DFT results

Q: What does DFT-LDA give for HgO (P3221) (+2% uniaxial strain along [11-20])?
A: The average electron effective mass is 1.94 m₀.

Task: estimate the r2SCAN meta-GGA result for CdNO2Ta (P4mm).
Answer: average electron effective mass 0.33 m₀

Q: What does TASK give for C10H15N3O8 (P1) (under an applied pressure of 2 GPa) (remark: doubtful)?
A: The average electron effective mass is 4.43 m₀.

Task: estimate the DFT (PBEsol) result for As3KMg4 (R-3m).
Answer: average electron effective mass 0.12 m₀

Task: estimate the DFT-LDA result for N2O2Pt (R-3m).
Answer: average electron effective mass 2.96 m₀

Task: estimate the r2SCAN meta-GGA result for BaHf2O6Pb (Pmm2).
Answer: average electron effective mass 0.90 m₀

Task: estimate the r²SCAN+rVV10 result for COS (R3m) (under an applied pressure of 3 GPa).
Answer: average electron effective mass 1.36 m₀

Q: What does r2SCAN meta-GGA give for C14H10Br2 (P2_1/c) (under an applied pressure of 0.5 GPa)?
A: The average electron effective mass is 2.72 m₀.

Q: What does DFT (PBEsol) give for Au2BaO8Sr (P1)?
A: The average electron effective mass is 1.07 m₀.

Task: estimate the r2SCAN meta-GGA result for Al3Ga3S6Se2Te (Cm) (biaxially strained by +2% in the (001) plane) (remark: doubtful).
Answer: average electron effective mass 0.29 m₀

Task: estimate the HSE06+D3(BJ) result for C6FI2N3O6 (C2) (remark: doubtful).
Answer: average electron effective mass 4.21 m₀

Task: estimate the r2SCAN meta-GGA result for BeO2 (Pa-3).
Answer: average electron effective mass 1.74 m₀